Calculated properties

At the r2SCAN level, an O atom (neighbours Ga at 1.84 Å (which has 4 O), Ga at 1.86 Å (4 O), Ga at 1.94 Å (3 O); 3.18 Å from the defect) at an O vacancy (charge 0; the missing O was bonded to 2 Ga and 1 Zn; nearest metals Zn at 1.6 Å, Ga at 1.6 Å, Ga at 2.7 Å, Zn at 3.7 Å and Ga at 3.7 Å) in amorphous Ga-Zn-O with Ga:Zn = 1:1 (remark: not checked against measurements; a learned potential made the glass; with the core hole its sign may differ) shows an initial-state ΔBE(O 1s) vs. the O mean in the defect-free film of -0.21 eV and a ΔEB(O 1s, initial state) with respect to the same site in the defect-free cell of -0.46 eV.